Computed values

a free-standing (110) film of 8 cation layers cut from polar orthorhombic (Pca21) HfO2 (polar axis c, with 1 × (O replaced by NH) on each face per 36 Å² cell) was studied in r²SCAN+rVV10 (remark: not checked against measurements), where its deviation of the cation interplanar spacing d_1,2 from its bulk value (planes indexed from the surface, averaged over the two film surfaces) equals -15.4 %, its deviation of the cation interplanar spacing d_2,3 from its bulk value (planes indexed from the surface, averaged over the two film surfaces) equals 6.7 %, its deviation of the cation interplanar spacing d_3,4 from its bulk value (planes indexed from the surface, averaged over the two film surfaces) equals -4.7 % and its deviation of the cation interplanar spacing d_4,5 from its bulk value (planes indexed from the surface, averaged over the two film surfaces) equals 2.8 %. an unsupported 6-cation-layer (001) slab cleaved from ferroelectric o-ZrO2 (Pca21) (polar axis c, each side gains 1 H2O for every 27 Å² cell, face names follow the film's polarization when cut) was studied in r²SCAN+rVV10 (remark: not checked against measurements; the film left that phase as it relaxed, and what it became depends on the search), where its expansion (+) or contraction (−) of the 1–2 cation layer spacing relative to bulk (numbering starts at the face the polarization points toward) equals 2.3 %, its expansion (+) or contraction (−) of the 2–3 cation layer spacing relative to bulk (numbering starts at the face the polarization points toward) equals 4.2 %, its expansion (+) or contraction (−) of the 3–4 cation layer spacing relative to bulk (numbering starts at the face the polarization points toward) equals 4.1 %, its expansion (+) or contraction (−) of the 4–5 cation layer spacing relative to bulk (numbering starts at the face the polarization points toward) equals 4.0 % and its expansion (+) or contraction (−) of the 5–6 cation layer spacing relative to bulk (numbering starts at the face the polarization points toward) equals 2.8 %. Within r²SCAN+rVV10, a free-standing (011) film of 4 cation layers cut from polar orthorhombic (Pca21) Hf0.5Zr0.5O2 (polar axis c, Hf and Zr in alternate planes, 1×2 cell, with 1 × (O²⁻ added on the positive face and O²⁻ taken off on the negative face) per 75 Å² cell, faces named by its polarization as cut) (remark: not checked against measurements; the film left that phase as it relaxed, and what it became depends on the search) is found to have an expansion (+) or contraction (−) of the 1–2 cation layer spacing relative to bulk (numbering starts at the face the polarization points toward) of -42.7 %, an expansion (+) or contraction (−) of the 2–3 cation layer spacing relative to bulk (numbering starts at the face the polarization points toward) of 38.1 % and an expansion (+) or contraction (−) of the 3–4 cation layer spacing relative to bulk (numbering starts at the face the polarization points toward) of -25.0 %.